Simulation summary

With HSE06, we obtain for C on the O site complexed with Zr on the Hf site in polar orthorhombic HfO₂ (space group Pca2₁, no. 29) (charge -1, spin 1/2, on the O site with 4 Hf at a mean 2.18 Å, about C1 symmetry, nucleus: Hf with 6 O at 2.08 to 2.31 Å and 1 C at 2.22 Å, 2.22 Å from the atom with the most spin) (remark: this charge is never the stable one; the electron may be partly the host's own) a N↑ − N↓ in the atom's Voronoi cell of 0.041 electrons, a net s-electron spin within the atom's projector augmented-wave sphere of 0.002 electrons, a site-projected net spin of p character (PAW sphere) of 0.006 electrons and a d-orbital spin population in the atom's PAW sphere of 0.029 electrons.